r²SCAN on HSE06 geometries run on wurtzite AlN (space group P63mc), Ti on Al's site next to Y on Al's site, charge 0, spin 1/2, about Cs symmetry, nucleus: N with 2 Al at 1.84 Å, 1 Ti at 2.01 Å and 1 Y at 2.16 Å, 2.01 Å from the atom with the most spin finished: quadrupole coupling eQVzz/h of ¹⁴N = -1.33 MHz, net spin on the atom (in its Voronoi cell) = 0.043 electrons